DFT results

β-Ga2O3 (C2/m) with 5.56% I occupancy of the O sublattice (N_I = 3.2×10²¹ cm⁻³), dopants neutral and periodically arranged, site beside 3 Ga, 1 of which tetrahedral, cell fixed at undoped r2SCAN, no SOC by HSE06 on r2SCAN geometries (remark: not checked against measurements; the valence band edge is ill-defined) → calculated mean energy of the third-lowest impurity band in the gap (above the valence band edge) 1.31 eV, calculated bottom of the third-lowest impurity band in the gap (above the valence band edge) 1.13 eV, calculated top of the third-lowest impurity band in the gap (above the valence band edge) 1.49 eV, filling of the third-lowest impurity band in the gap 100 %, share on I of the third-lowest impurity band in the gap 48 %, share on I's neighbors of the third-lowest impurity band in the gap 3 %